Within HSE06 hybrid DFT, cubic Li2 N1 Tl1 (Fm-3m, #225) is found to have a calculated band gap of 0.00 eV.
trigonal P2 Pd3 S8 (P-3m1, #164) was studied in HSE06 hybrid DFT, where its calculated band gap equals 2.60 eV. When P2 Pd3 S8 (P-3m1) is measured, the optical gap is 2.2 eV (trigonal, approximate).
Within HSE06 hybrid DFT, orthorhombic Ba2 Bi2 S3 Se2 (Amm2, #38) is found to have a calculated band gap of 0.30 eV.
Fe4BP (Pmc21) was studied in r2SCAN meta-GGA, where its calculated band gap equals 0.00 eV.
rhombohedral In1 Nb1 O6 Pb2 (R3, #146) was studied in r2SCAN meta-GGA, where its calculated band gap equals 3.21 eV.
double perovskite La2CuMnO6 was studied in r2SCAN meta-GGA, where its calculated band gap equals 0.00 eV.
orthorhombic Br1 Cl3 Pb2 (Pmc21, #26) was studied in r2SCAN+rVV10, where its calculated band gap equals 3.79 eV.
orthorhombic Mn1 O4 S1 (C2221, #20) was studied in r2SCAN+U, where its calculated band gap equals 4.50 eV.
Within r2SCAN0, tetragonal Be1 F4 Na2 (I4/mmm, #139) is found to have a calculated band gap of 10.67 eV.
monoclinic O4 Th1 Zr1 (P2/c, #13) was studied in HSE06 hybrid DFT, where its calculated band gap equals 6.04 eV.
rhombohedral Au1 K3 Se2 (R-3c, #167) was studied in HSE06 hybrid DFT, where its calculated band gap equals 3.01 eV.
Within HSE06 hybrid DFT, cubic CsSrCl3 (Pm-3m) is found to have a calculated band gap of 6.29 eV.